Task: estimate the transition-state theory on HSE06-D3(BJ)//r2SCAN+rVV10 with a CCSD(T) cluster correction result for the etch step OH(g) → OH (on the site's own Si and its neighbour Si), with the surface's Si-Si parted (the first reaction of OH• near the Si-Si back bond of (*Si)(*SiH)2Si(OH)) on Si(110) whose top-layer Si atoms each carry one H (1.25 nm² supercell) (remark: this method missed its lab check on barriers; a barrierless path may exist; a lower path may exist; another bond may react more easily; semilocal DFT tends to lower or remove radicals' barriers).
Answer: log10 of the rate constant of crossing the barrier in s⁻¹ (from the start of the path, 25 °C) 10.1, log10 of the rate constant of crossing the barrier in s⁻¹ (from the start of the path, 250 °C) 11.2 and log10 of the rate constant of crossing the barrier in s⁻¹ (from the start of the path, 600 °C) 11.8

Task: estimate the transition-state theory on r2SCAN+rVV10 result for the reaction O-SiHCl2* + H2O → O-SiHCl(OH)* + HCl (co-reactant's ligand exchange; following O-H* + SiHCl3 → O-SiHCl2* + HCl; the grafted Si is bonded to one O of the surface) on hydroxylated α-Al2O3(0001), with 15.3 bridging OH per nm² (cell area 1.37 nm²) (remark: this method missed its lab check on barriers).
Answer: log10 of the rate constant of crossing the barrier in s⁻¹ (from the adsorbed state, 300 °C) 7.1 and log10 of the rate constant of crossing the barrier in s⁻¹ (from the adsorbed state, 400 °C) 7.8